Simulation summary

MgLa₂GeO₆ (0 1 0) surface (P2₁/c) by r2SCAN => surface energy γ 1.36 J m⁻²
intermetallic Pm₃Ag₂ (1 1 1) surface (P4/mmm) by r2SCAN => surface energy γ 0.97 J m⁻²
BiMn3O6 (P-1), (100) surface by r2SCAN => surface energy γ 0.68 J m⁻²
alpha-aluminum(III) oxide (0001) surface by r2SCAN+rVV10 => surface energy γ 2.12 J m⁻²; vs expt.: Al2O3 (R-3c): mean surface energy 1 J/m² (from equilibrium with liquid nickel, sessile drop)
Al₆Ca₁₀Si₁₃N₃₀ (0 1 3) surface (P1) by r2SCAN => surface energy γ 1.45 J m⁻²
Na4CdO3 (I-4m2), (103) surface by r2SCAN+rVV10 => surface energy γ 0.41 J m⁻²
ZnCuAgGeTe₄ (1 0 2) surface (I4̄) by r2SCAN+rVV10 => surface energy γ 0.45 J m⁻²
manganese cobalt rhodium arsenide (MnCoRhAs) (F4̄3m), (1 1 0)-oriented surface by r2SCAN => surface energy γ 1.29 J m⁻²